Computed values

[optB88-vdW] Ta2W3S9Se (R3m), neutral V_W center (site 3 of 3), supercell of 45 atoms: N(E) within ~0.4 eV of EF = 0.337 states/eV per atom
[DFT-LDA] VTiTaC3 (P3m1): N(E) within ~0.4 eV of EF = 0.369 states/eV per atom
[DFT (PBEsol)] Sr2PdGa3 (P-6m2): N(E) within ~0.4 eV of EF = 0.593 states/eV per atom
[DFT (r2SCAN)] TaMo2 (P-3m1), neutral B_i center, supercell of 36 atoms: N(E) within ~0.4 eV of EF = 0.507 states/eV per atom
[DFT (PBEsol)] Y3ZrRh4 (P4/mmm), Sr_Y center (14-fold site), 1/12 substitution: N(E) within ~0.4 eV of EF = 0.565 states/eV per atom
[r2SCAN+SOC] Sr8AsP5 (I-4): N(E) within ~0.4 eV of EF = 0.857 states/eV per atom
[hybrid DFT (HSE06)] CuSn2Sb3 (Cc): N(E) within ~0.4 eV of EF = 0.053 states/eV per atom
[AM05] fluorite-type platinum dialuminide, Zn_Al center, 1/16 substitution: N(E) within ~0.4 eV of EF = 0.388 states/eV per atom